[r2SCAN+rVV10] OH-terminated a-MoO3 (4.1 OH/nm²) as a model for molybdenum native oxide, tricarbonyl(trimethylenemethane)ruthenium adsorbed on a full inhibitor layer of butanethiol (bound by BuSH + OH* → C4H9S* + H2O; 4.1 per nm²), less one molecule per cell,, cell footprint 1.46 nm² (remark: one patch of a glass that a learned potential made): minimum interatomic distance between H of the adsorbed molecule and S of the inhibitor layer = 2.81 angstrom, precursor Ru height relative to the top of the undisturbed layer (highest heavy atom) = -1.0 angstrom, net charge of the adsorbed molecule by Bader charge analysis = -0.01 e